Cu self-diffusion along the Σ5 (001) twist grain boundary in fcc Cu was studied in GGA-PBEsol (remark: the same calculation in r2SCAN missed its lab check), where its migration barrier of the Cu vacancy (along [310]) equals 0.17 eV, its migration barrier of the Cu vacancy (along [-130]) equals 0.19 eV, its migration barrier of the Cu self-interstitial (along [310]) equals 0.20 eV and its migration barrier of the Cu self-interstitial (along [-130]) equals 0.20 eV.